| Formula | Space group | Method | Remark | Highest zone-center phonon [cm-1] |
|---|---|---|---|---|
| ZnTa2O6 | C2/m | MACE-MPA-0 (machine-learned potential) | without LO-TO splitting | 849 |